CdBeSeTe [P3m1] / MACE-MPA-0 (machine-learned potential) (remark: without LO-TO splitting) / ω_max(Γ): 480 cm⁻¹
GeHfO8Si2 [P3m1], at 3 GPa / BLYP / electron band mass: 0.75 m₀
Al3Au [Fm-3m] / PET-OMAD-S (machine-learned potential) / E_f: -0.03 eV per atom
L12 ScGa3 [Pm-3m] / GGA-PBEsol / bulk elastic modulus: 84 GPa
Hg2AuBi [F-43m], at 6 GPa / r²SCAN / a-axis length: 7.093 Å / ρ: 15.02 g/cc / mean nearest-neighbor separation: 3.071 Å / shortest Au–X distance (X in the first shell): 3.071 Å / longest Au bond length in the first coordination shell: 3.071 Å / relative volume change: -7.501 %
Cl4IK5 [P4/mmm] / GGA-PBE / volume per atom: 34.8 Å³/atom
GaN5Sc4 [R-3m] / GGA-PBE / electron band mass: 0.31 m₀
MoFeIn [I4mm] / GGA-PBEsol / mean density of states in a window of roughly ±0.2 eV centred on E_F: 0.860 states/eV per atom / average v_F: 2.745 10⁵ m/s / spin polarisation of the electronic states near the Fermi level: 16.61 % / largest atomic spin magnetic moment: 1.201 μB
Si2TiW [P-6m2] / GGA-PBE / E_f: -0.27 eV per atom
Ag3VO4 (silver orthovanadate) [P-1], +3% (001) biaxial strain / mBJ / hole effective mass m_h* harmonically averaged over directions: 1.455 m₀
Cs2S (cesium sulfide), sheet / GGA-PBEsol / ionization energy: 2.29 eV
C4HfSiTa6 [P-6m2] / GGA-PBE / mean density of states in a window of roughly ±0.4 eV centred on E_F: 0.542 states/eV per atom